BaGeAs2O8 in #12, Ge_As^{×} center, 36-atom supercell by r2SCAN+D3(BJ) => total magnetic moment per cell 1 μ_B, maximum atom-resolved spin moment 0.690 μ_B
Y2IrSi2, (100)-oriented film, ~13 Å thick, indexed on the ordered crystal's axes, outermost Y replaced by Lu by DFT (PBEsol) => average distance from each atom to its closest neighbor 2.625 Å, thickness t measured between outermost atomic centres 11.79 Å, first-neighbor distance from a substitutional site to the film's host atoms 2.845 Å
YCuZn in #189 by DFT (PBEsol) => lowest q = 0 optical phonon frequency ν_opt (minus sign if imaginary) 93.78 cm⁻¹
AgPbI3 in #36 by r2SCAN+D3(BJ) => lattice constant a 4.642 Å, unit cell dimension b 23.03 Å, c-axis lattice parameter 7.435 Å, mass density 5.814 g/cm^3, average distance from each atom to its closest neighbor 2.896 Å, average layer-to-layer distance 11.52 Å
Pt6Ni5Si in #12, Fe_Ni center (site 3 of 3), 1 of 15 replaced by PET-OMat-S (machine-learned potential) => substitution energy -0.3 eV
Ni4Au2CuAg2 in C2/m by HISS (remark: doubtful: it includes the strain energy of another functional's geometry) => mixing enthalpy with respect to C2/m Ni4Au2Ag3 and C2/m Ni4Au2Cu3 11.58 meV per atom
CaNi2Cu4 in #139 by MACE-MPA-0 (machine-learned potential) => V/N 14 Å3/atom
Nb3NiS6 in #182, Mn_Ni center, 1 of 4 replaced by DFT (PBEsol) => substitution energy -0.7 eV
InGaP2 in #166, (11-20) slab, thickness t = 4.0 Å by DFT (PBEsol) => surface energy per unit area 0.7 J m-2
HfCo2P2 in #164 by PBEsol+DMFT => long-time d-shell moment in the paramagnet (maximum over sites) 0.136 μ_B, largest instantaneous d-electron local moment 1.379 μ_B
Rh3Ge2 in P-3m1, Sn substituting for Ge, 1 in 12 by PET-OMAD-S (machine-learned potential) => substitution energy 0.7 eV
Ga7AlAs2Sb6 in #6, V_Ga^{×} center (site 7 of 7), vs. pure elements, 32 atoms/cell by hybrid DFT (HSE06) (remark: doubtful: it includes the strain energy of another functional's geometry) => defect formation energy 2.9 eV
Mg2Eu in P63/mmc, (10-10) surface, 16.2 Å film by DFT (r2SCAN) => surface energy per unit area 0.7 J m-2
SrRh2Zn, (11-20)-oriented film, ~11 Å thick, indexed on the ordered crystal's axes, outermost Rh replaced by Ru by DFT (PBEsol) => average distance from each atom to its closest neighbor 2.550 Å, thickness t measured between outermost atomic centres 9.025 Å, first-neighbor distance from a substitutional site to the film's host atoms 2.452 Å
YCo2Ga2 in #67 by DFT (r2SCAN) => average DOS within approximately ±0.4 eV of the Fermi level 0.663 states/eV per atom
ZrTiI4 in #8 by MACE-MPA-0+D3(BJ) (machine-learned potential) => Hill-averaged shear modulus G_H 12.07 GPa, Hill-averaged Young's modulus 30.60 GPa, Poisson's ratio ν_H in the Hill approximation 0.268
In4Ga2P5As in #8, V_In^{×} center (site 1 of 4), 36-atom supercell by hybrid DFT (HSE06) (remark: doubtful: the moment doesn't fit the electron count, so bands are partly filled on this k-mesh) => calculated largest gap near E_F 0.488 eV, calculated energy separation between the highest filled and lowest empty states 0.000 eV, total magnetic moment per cell 1.999 μ_B, maximum atom-resolved spin moment 0.341 μ_B
Hf2ZrS2Se4, S_Se^{×} center (next to 2 Hf and 1 Zr) in a sheet, vs. pure elements, 27 atoms/cell by DFT (r2SCAN) => defect formation energy -0.4 eV
K5LiSb2 in #166 by DFT (r2SCAN) => effective mass of electrons 0.18 m₀
Hg3Zn3SeTe5 in #6, Hg_Zn^{×} center (site 2 of 3), 24-atom supercell by r2SCAN+D3(BJ)-ATM+SOC => calculated energy separation between the highest filled and lowest empty states 0.071 eV
LiCrSe2, (11-20) film, about 7 Å thick ({110} on the underlying cubic axes) by hybrid DFT (HSE06) => maximum atom-resolved spin moment 3.143 μ_B
Mo2V2S5Te3 in #8, Se_Te center (site 3 of 3), 1 of 6 replaced by rVV10 => substitution energy -0.8 eV
YBiSe in #129, (100) slab, thickness t = 10.6 Å by DFT (r2SCAN) => surface energy per unit area 0.5 J m-2
Pd2In3 in #12 by DFT (PBEsol) => V/N 20 Å3/atom
Y5S6 in C2/m, (010) surface, 17.3 Å film by DFT (PBEsol) => surface energy per unit area 1.5 J m-2
Cr3Si-type Nb3Pt, Al_Nb center, 1 of 24 replaced by r2SCAN+D3(BJ)-ATM => substitution energy -0.5 eV
CaGe2P2 in #12 by r2SCAN+rVV10 => calculated electronic band gap 0.0 eV
Ca2YAu2AgIn3 in #38 by MACE-MPA-0 (machine-learned potential) => formation enthalpy -0.6 eV per atom
Ir3Co4Pt in #99, (110) slab, thickness t = 5.6 Å by hybrid DFT (HSE06) (remark: doubtful: it includes the strain energy of another functional's geometry) => surface energy per unit area 2.3 J m-2
MgPt2Al in #139, In_Mg center, 1 of 8 replaced by hybrid DFT (HSE06) => substitution energy 1.5 eV
Ta2Pt in #139, (110) slab, thickness t = 9.9 Å by PET-OMAD-S (machine-learned potential) => surface energy per unit area 2.8 J m-2
Pd3AuSb8 in #148, (0001) slab, thickness t = 3.8 Å by PBEsol+DMFT => calculated electronic band gap 0.0 eV